crystal  case  theory  remark  Hf 4f7/2 core ionization energy (relative to the vacuum level of the surface with no adsorbate, calibrated using one experimental peak) [eV]
fluorinated monoclinic HfO2(001), with 7.6 bridging F per nm²  surface Hf atom (bonded to 4 O and 2 F, and to C of the adsorbate; 1.1 Å below the adsorbate-free surface's top heavy atom) beside intact adsorbed CO, coverage 0.95 per nm²  r2SCAN ΔSCF on r2SCAN+rVV10 geometries  its lab check passed, but had no case like this; one of several forms of this termination; the surface is metastable, as it has a lower form; its calibration, in a metal, may not carry over; less sure for a transition metal in a compound  22.72